Calculated properties

Pd6Te [R-3m], (0001) surface, ending in Te over Pd and, on the other side, ending in Pd over Pd, Pd, Pd and Pd
functional: r2SCAN
mean E_surf: 1.08 J m-2
directionally averaged mean tensile surface stress f: 1.6 N/m

tetragonal BaTiO3 [P4mm], Cl on O's site, site 1b at 0.5 0.5 0.04
functional: HSE06
remark: further charges may be stable; By its imaginary polar vibration the perfect crystal would distort at 0 K, and these numbers are for the undistorted form
zero-phonon line (ZPL) for hole capture at q = 0: 3.13 eV
lattice reorganization energy λ (h⁺ capture, initial q = 0): 0.71 eV
⟨ħω⟩ (h⁺ capture, initial q = 0): 81 meV
lower bound to the Huang-Rhys S factor for hole capture at a centre in charge state 0: 8.8
classical NMP hole-capture barrier (initial charge state 0): 2.05 eV
Eem (radiative h⁺ capture, initial charge 0): 2.42 eV

B20 RuGe [No. 198], Va_Ru
functional: r2SCAN with HSE06 band edges
acceptor ionization energy (0/-1): 0.01 eV
(0/-1) level's depth below the conduction band minimum: 0.60 eV
(-1/-2) level relative to the valence band maximum: 0.03 eV
(-1/-2) level's depth below the conduction band minimum: 0.58 eV

BN [F-43m], S on N's site
functional: r2SCAN
remark: at or just beyond a band edge in HSE06
(+1/-1) level relative to the valence band maximum: 5.27 eV

CuMg2GaSe4 [I-42m]
functional: r2SCAN with HSE06 band edges
p-type limit of EF − EV: 0.62 eV
n-type doping limit below the CBM: 0.60 eV

SrTiP2O8 (001) [No. 12], half a plane of Sr termination above O, from the bulk band edges
functional: r2SCAN
VBM depth below vacuum: 4.73 eV

ordered inverse spinel dizinc stannate [No. 91], vacancy-mediated Zn self-diffusion, ion charge: 2, path: the easiest that leads in all three directions
functional: r2SCAN on a learned potential's paths
energy barrier for 3D migration: 1.79 eV

C-type erbium pyrosilicate (110), 2 O termination above Er
functional: r2SCAN
remark: 4f levels left out
occupied surface-state energy relative to the VBM: 0.55 eV
surface LUMO depth below the bulk conduction band minimum: 0.13 eV
tensile surface stress τ averaged over in-plane directions: 1.8 N/m